According to DFT-r2SCAN, TiCr5Ga2 in P-4m2 (at 600 K) (remark: metallic, and in good metals electrons carry most of the heat; the lattice part leaves out scattering by electrons, so may be too high) has a lattice thermal conductivity (a) of 6.0 W/(m K), a lattice thermal conductivity (b) of 6.0 W/(m K) and a lattice thermal conductivity (c) of 5.3 W/(m K).

According to DFT-r2SCAN, double perovskite TaAlCa2O6 (T = 300 K) has a lattice thermal conductivity (a) of 6.6 W/(m K), a lattice thermal conductivity (b) of 6.2 W/(m K) and a lattice thermal conductivity (c) of 6.4 W/(m K).

At the DFT-r2SCAN level, ZrBaTeO6 in P-31c (T = 600 K) shows a lattice thermal conductivity (a) of 2.4 W/(m K), a lattice thermal conductivity (b) of 2.4 W/(m K) and a lattice thermal conductivity (c) of 1.4 W/(m K).

At the r2SCAN+rVV10 level, InGeSe3 in P-31m (at 600 K) shows a lattice thermal conductivity of 1.7 W/(m K), an isotopically pure lattice thermal conductivity of 1.7 W/(m K), a lattice thermal conductivity in 100 nm grains of 1.3 W/(m K), a lattice thermal diffusivity of 1.1 mm²/s, an isochoric heat capacity of 1.60 MJ/(m³ K) and a heat capacity weighted anharmonic linewidth percent of frequency of 4.3.

At the r2SCAN+rVV10 level, Cr2Se3S in P3m1 (at 300 K) shows a lattice thermal conductivity (a) of 41 W/(m K), a lattice thermal conductivity (b) of 41 W/(m K) and a lattice thermal conductivity (c) of 1.4 W/(m K).

According to DFT-r2SCAN, CrAlMgS4 in Imma (T = 300 K) has a lattice thermal conductivity of 15 W/(m K), an isotopically pure lattice thermal conductivity of 15 W/(m K), a lattice thermal conductivity in 100 nm grains of 7.4 W/(m K), a lattice thermal diffusivity of 7.7 mm²/s, an isochoric heat capacity of 1.91 MJ/(m³ K) and a heat capacity weighted anharmonic linewidth percent of frequency of 0.78.

According to DFT-r2SCAN, monoclinic Lu2O3 in C2/m (at 300 K) has a lattice thermal conductivity (a) of 4.4 W/(m K), a lattice thermal conductivity (b) of 6.1 W/(m K) and a lattice thermal conductivity (c) of 4.3 W/(m K). When Lu2O3 (Ia-3) is measured, the thermal conductivity is 12.6 W/(m K) (single crystal, undoped). When Lu2O3 (bixbyite, Ia-3) is measured, the thermal conductivity is 12.6 W/(m K).

According to r2SCAN+rVV10, AlGaSrSe4 in P4/nbm (T = 600 K) has a lattice thermal conductivity (a) of 1.0 W/(m K), a lattice thermal conductivity (b) of 1.0 W/(m K) and a lattice thermal conductivity (c) of 2.2 W/(m K).

At the r2SCAN+rVV10 level, ZnKSb in P63/mmc (T = 300 K) shows a lattice thermal conductivity (a) of 4.2 W/(m K), a lattice thermal conductivity (b) of 4.2 W/(m K) and a lattice thermal conductivity (c) of 1.0 W/(m K).

According to DFT-r2SCAN, K3Cu3As2 in R-3m (at 300 K) has a lattice thermal conductivity of 0.66 W/(m K), an isotopically pure lattice thermal conductivity of 0.66 W/(m K), a lattice thermal conductivity in 100 nm grains of 0.58 W/(m K), a lattice thermal diffusivity of 0.40 mm²/s, an isochoric heat capacity of 1.63 MJ/(m³ K) and a heat capacity weighted anharmonic linewidth percent of frequency of 7.8.

According to DFT-r2SCAN, MoLa2O6 in P21/c (T = 300 K) has a lattice thermal conductivity of 1.5 W/(m K), an isotopically pure lattice thermal conductivity of 1.5 W/(m K), a lattice thermal conductivity in 100 nm grains of 1.3 W/(m K), a lattice thermal diffusivity of 0.70 mm²/s, an isochoric heat capacity of 2.20 MJ/(m³ K) and a heat capacity weighted anharmonic linewidth percent of frequency of 5.6.

At the DFT-r2SCAN level, NbTaCu6S8 in P-4m2 (T = 300 K) shows a lattice thermal conductivity of 4.0 W/(m K), an isotopically pure lattice thermal conductivity of 4.1 W/(m K), a lattice thermal conductivity in 100 nm grains of 2.4 W/(m K), a lattice thermal diffusivity of 2.2 mm²/s, an isochoric heat capacity of 1.81 MJ/(m³ K) and a heat capacity weighted anharmonic linewidth percent of frequency of 2.3.

At the DFT-r2SCAN level, NaGeNbO5 in P21/c (T = 600 K) shows a lattice thermal conductivity of 1.5 W/(m K), an isotopically pure lattice thermal conductivity of 1.5 W/(m K), a lattice thermal conductivity in 100 nm grains of 1.5 W/(m K), a lattice thermal diffusivity of 0.52 mm²/s, an isochoric heat capacity of 2.95 MJ/(m³ K) and a heat capacity weighted anharmonic linewidth percent of frequency of 7.3.

According to DFT-r2SCAN, PtAlO4 in I41md (at 600 K) has a lattice thermal conductivity (a) of 16 W/(m K), a lattice thermal conductivity (b) of 16 W/(m K) and a lattice thermal conductivity (c) of 17 W/(m K).

At the DFT-r2SCAN level, SnBeCu2Se4 in I-4 (T = 600 K) shows a lattice thermal conductivity of 2.8 W/(m K), an isotopically pure lattice thermal conductivity of 2.8 W/(m K), a lattice thermal conductivity in 100 nm grains of 1.7 W/(m K), a lattice thermal diffusivity of 1.5 mm²/s, an isochoric heat capacity of 1.88 MJ/(m³ K) and a heat capacity weighted anharmonic linewidth percent of frequency of 5.2.

At the r2SCAN+U level, monoclinic strontium cobalt tungstate (T = 300 K) shows a lattice thermal conductivity (a) of 3.5 W/(m K), a lattice thermal conductivity (b) of 3.3 W/(m K) and a lattice thermal conductivity (c) of 3.6 W/(m K).

According to DFT-r2SCAN, NbRhBa2O6 in Fm-3m (T = 600 K) has a lattice thermal conductivity of 4.9 W/(m K), an isotopically pure lattice thermal conductivity of 5.0 W/(m K), a lattice thermal conductivity in 100 nm grains of 3.8 W/(m K), a lattice thermal diffusivity of 1.7 mm²/s, an isochoric heat capacity of 2.93 MJ/(m³ K) and a heat capacity weighted anharmonic linewidth percent of frequency of 3.7.

At the DFT-r2SCAN level, 1:2 ordered perovskite barium magnesium tantalate (T = 600 K) shows a lattice thermal conductivity (a) of 3.4 W/(m K), a lattice thermal conductivity (b) of 3.4 W/(m K) and a lattice thermal conductivity (c) of 2.9 W/(m K).

According to DFT-r2SCAN, Zn2Hg2OF6 in Fd-3m (T = 300 K) has a lattice thermal conductivity of 2.3 W/(m K), an isotopically pure lattice thermal conductivity of 2.3 W/(m K), a lattice thermal conductivity in 100 nm grains of 1.9 W/(m K), a lattice thermal diffusivity of 0.82 mm²/s, an isochoric heat capacity of 2.84 MJ/(m³ K) and a heat capacity weighted anharmonic linewidth percent of frequency of 5.4.

At the r2SCAN+U level, CoInGaO4 in Imma (at 600 K) shows a lattice thermal conductivity (a) of 9.8 W/(m K), a lattice thermal conductivity (b) of 10 W/(m K) and a lattice thermal conductivity (c) of 9.6 W/(m K).

At the DFT-r2SCAN level, NbBa3KO6 in R-3c (T = 600 K) shows a lattice thermal conductivity of 1.6 W/(m K), an isotopically pure lattice thermal conductivity of 1.6 W/(m K), a lattice thermal conductivity in 100 nm grains of 1.4 W/(m K), a lattice thermal diffusivity of 0.68 mm²/s, an isochoric heat capacity of 2.29 MJ/(m³ K) and a heat capacity weighted anharmonic linewidth percent of frequency of 6.3.

At the DFT-r2SCAN level, RuYCaSrO6 in Pc (T = 600 K) shows a lattice thermal conductivity of 1.7 W/(m K), an isotopically pure lattice thermal conductivity of 1.7 W/(m K), a lattice thermal conductivity in 100 nm grains of 1.5 W/(m K), a lattice thermal diffusivity of 0.57 mm²/s, an isochoric heat capacity of 2.95 MJ/(m³ K) and a heat capacity weighted anharmonic linewidth percent of frequency of 6.4.

According to DFT-r2SCAN, MoMg3N4 in Pmn21 (T = 600 K) has a lattice thermal conductivity (a) of 19 W/(m K), a lattice thermal conductivity (b) of 15 W/(m K) and a lattice thermal conductivity (c) of 20 W/(m K).

At the DFT-r2SCAN level, Mg8B5N10I in Imma (T = 600 K) shows a lattice thermal conductivity (a) of 4.9 W/(m K), a lattice thermal conductivity (b) of 3.7 W/(m K) and a lattice thermal conductivity (c) of 4.0 W/(m K).